Simulation summary

| Formula | Case | Functional | Remark | Ligand uptake energy (negative = exothermic) [eV] |
|---|---|---|---|---|
| amorphous HfF<sub>4</sub> model | reaction Hf(acac)3* + F* + Sn(acac)2(g) → Hf(acac)4* + SnF(acac)(g) at a top Hf atom (originally bonded to 6 F), 1.39 nm² surface cell | HSE06-D3(BJ)//r2SCAN+rVV10 | not checked against measurements; a state may be metastable; crowded by its periodic images; includes a rearrangement of the surface; one site of one small amorphous model | 0.44 |
| surface-fluorinated rutile-type SnO<sub>2</sub>(110) with an areal F density of 9.3 nm⁻² | reaction Sn* + F* + HCOOH(g) → Sn(HCOO)* + HF(g) at a top Sn atom (originally bonded to 5 O and 1 F), 1.29 nm² surface cell | r2SCAN+rVV10 | not checked against measurements; a state may be metastable; sensitive to the slab's thickness | 0.10 |
| amorphous AlF3 | reaction Al(C2H5)* + F* + C2H6(g) → Al(C2H5)2* + HF(g) at a top Al atom (originally bonded to 5 F), 1.39 nm² cell | RPBE//r2SCAN+rVV10 | not checked against measurements; a state may be metastable; one site of one small amorphous model | 3.11 |
| amorphous HfO2 with 6.7 F per nm² | reaction Hf(Me2amd)2* + F* + H(Me2amd)(g) → Hf(Me2amd)3* + HF(g) (Me2amd = N,N'-dimethylacetamidinate) at a top Hf atom (originally bonded to 5 F and 1 O), 1.19 nm² cell | RPBE//r2SCAN+rVV10 | not checked against measurements; a state may be metastable; crowded by its periodic images; one patch of a glass that a learned potential made; the surface is metastable, as it has a lower form | 1.51 |
| GaF<sub>3</sub>(01-12) (6-fold coordinated site) | reaction Ga* + F* + Sn(acac)2(g) → Ga(acac)* + SnF(acac)(g) at a top Ga atom (originally bonded to 6 F), 2.01 nm² surface cell | RPBE//r2SCAN+rVV10 | not checked against measurements | -0.74 |
| fluorinated α-Al2O3(0001), with 15.3 F per nm² | reaction Al* + F* + HCOOH(g) → Al(HCOO)* + HF(g) at a top Al atom (originally bonded to 3 O and 3 F), 1.37 nm² cell | rev-vdW-DF2//r2SCAN+rVV10 | not checked against measurements | 0.61 |
| unmodified β-Ga<sub>2</sub>O<sub>3</sub>(010) surface | reaction Ga(OCH3)2* + CH3OH(g) → Ga(OCH3)3* + H* (on O) at a top Ga atom (originally bonded to 3 O), 1.37 nm² surface cell | ωB97M-V//r2SCAN+rVV10 | not checked against measurements; the surface is metastable, as it has a lower form | -1.38 |
| InF<sub>3</sub>(01-12) surface | reaction In(OCH3)2* + F* + Si(CH3)3(OCH3)(g) → In(OCH3)3* + SiF(CH3)3(g) at a top In atom (originally bonded to 6 F), 1.17 nm² surface cell | r2SCAN+rVV10 | not checked against measurements | -0.22 |
| MgCl<sub>2</sub>(10-14) surface | reaction Mg(OCH3)* + Cl* + CH3OH(g) → Mg(OCH3)2* + HCl(g) at a top Mg atom (originally bonded to 5 Cl), 1.56 nm² surface cell | r2SCAN+rVV10 | not checked against measurements | 0.26 |
| (100) facet of δ-ZnCl<sub>2</sub> | reaction Zn* + NMe3(g) → Zn(NMe3)* at a top Zn atom (originally bonded to 4 Cl), 1.82 nm² surface cell | RPBE//r2SCAN+rVV10 | not checked against measurements | 0.00 |
| GaN(0001), with three Cl for every four top Ga atoms | reaction Ga* + Cl* + CH4(g) → Ga(CH3)* + HCl(g) at a top Ga atom (originally bonded to 3 N and 2 Cl), 1.05 nm² cell | r2SCAN+rVV10 | not checked against measurements; the polar slab has an unscreened field | 1.36 |
| CoCl2(10-14) | reaction Co(THF)* + THF(g) → Co(THF)2* at a top Co atom (originally bonded to 5 Cl), 1.49 nm² cell | HSE06-D3(BJ)//r2SCAN+rVV10 | not checked against measurements | -0.27 |
| wurtzite-type ZnO(10-10), clean surface | reaction Zn(CF3COO)* + CF3COOH(g) → Zn(CF3COO)2* + H* (on O) at a top Zn atom (originally bonded to 3 O), 1.34 nm² surface cell | ωB97M-V//r2SCAN+rVV10 | not checked against measurements; a state may be metastable | -2.09 |
| bare bixbyite Y2O3(111) | reaction Y* + Hacnac(g) → Y(acnac)* + H* (on O) (acnac = 4-iminopent-2-en-2-olate) at a top Y atom (originally bonded to 5 O), 1.94 nm² cell | RPBE//r2SCAN+rVV10 | not checked against measurements; a state may be metastable | -0.69 |
| fluorinated anatase TiO<sub>2</sub>(101) at an F density of 10.3 per nm² | reaction Ti(hfac)3* + F* + Hhfac(g) → Ti(hfac)4* + HF(g) at a top Ti atom (originally bonded to 4 O and 2 F), 1.16 nm² surface cell | RPBE//r2SCAN+rVV10 | not checked against measurements; a state may be metastable; crowded by its periodic images | 2.53 |
| amorphous ZrF<sub>4</sub> model | reaction Zr* + F* + Hhfac(g) → Zr(hfac)* + HF(g) at a top Zr atom (originally bonded to 6 F), 1.39 nm² surface cell | HSE06-D3(BJ)//r2SCAN+rVV10 | not checked against measurements; one site of one small amorphous model | -0.26 |
| F-terminated bixbyite In<sub>2</sub>O<sub>3</sub>(111) (3.4 F nm⁻²) | reaction In* + F* + CH3OH(g) → In(OCH3)* + HF(g) at a top In atom (originally bonded to 3 O and 3 F), 1.78 nm² surface cell | r2SCAN+rVV10 | not checked against measurements | 0.05 |
| NiCl<sub>2</sub>(10-14) surface | reaction Ni* + Cl* + CH3SH(g) → Ni(SCH3)* + HCl(g) at a top Ni atom (originally bonded to 5 Cl), 1.44 nm² surface cell | ωB97M-V//r2SCAN+rVV10 | not checked against measurements | 0.16 |
| YF<sub>3</sub>(010) surface | reaction Y(Me2amd)* + F* + H(Me2amd)(g) → Y(Me2amd)2* + HF(g) (Me2amd = N,N'-dimethylacetamidinate) at a top Y atom (originally bonded to 8 F), 1.66 nm² surface cell | RPBE//r2SCAN+rVV10 | not checked against measurements; a state may be metastable | 2.33 |
| amorphous HfOF<sub>2</sub> model | reaction Hf* + F* + SiBr4(g) → HfBr* + SiFBr3(g) at a top Hf atom (originally bonded to 6 F), 1.39 nm² surface cell | RPBE//r2SCAN+rVV10 | not checked against measurements; one site of one small amorphous model | -0.13 |
| LaCl<sub>3</sub>(10-10) surface | reaction La(hfac)2* + Cl* + Hhfac(g) → La(hfac)3* + HCl(g) at a top La atom (originally bonded to 8 Cl), 1.96 nm² surface cell | ωB97M-V//r2SCAN+rVV10 | not checked against measurements; a state may be metastable | 0.18 |
| CuCl<sub>2</sub>(001) surface | reaction Cu* + Cl* + CH3OH(g) → Cu(OCH3)* + HCl(g) at a top Cu atom (originally bonded to 4 Cl), 1.67 nm² surface cell | HSE06-D3(BJ)//r2SCAN+rVV10 | not checked against measurements; a lower magnetic state may exist; its electronic state is in doubt | 0.40 |
| ZnF<sub>2</sub>(110) surface | reaction Zn* + F* + SiI4(g) → ZnI* + SiFI3(g) at a top Zn atom (originally bonded to 5 F), 1.65 nm² surface cell | HSE06-D3(BJ)//r2SCAN+rVV10 | not checked against measurements | -0.99 |
| ScF<sub>3</sub>(100) (6-fold coordinated site) | reaction Sc(CH3)* + F* + Al(CH3)3(g) → Sc(CH3)2* + AlF(CH3)2(g) at a top Sc atom (originally bonded to 6 F), 1.62 nm² surface cell | HSE06-D3(BJ)//r2SCAN+rVV10 | not checked against measurements | 0.94 |